## amorphous InGaZnO4, defect-free
LAK ΔSCF on r2SCAN geometries results
remark: such values missed their lab check; a learned potential made the glass
change in the mean binding-energy difference O 1s less Ga 2p (relative to crystalline β-Ga2O3, mean over 8 quenched samples): -0.24 eV
change in the mean binding-energy difference O 1s less Ga 2p (relative to crystalline β-Ga2O3, lowest of 8 quenched samples): -0.43 eV
change in the mean binding-energy difference O 1s less Ga 2p (relative to crystalline β-Ga2O3, highest of 8 quenched samples): -0.14 eV
1σ of Δ⟨E_B(O 1s) − E_B(Ga 2p)⟩ over 8 quenched samples: 0.09 eV
change in the mean binding-energy difference O 1s less In 3d (relative to crystalline In2O3, mean over 8 quenched samples): 0.14 eV
change in the mean binding-energy difference O 1s less In 3d (relative to crystalline In2O3, lowest of 8 quenched samples): -0.01 eV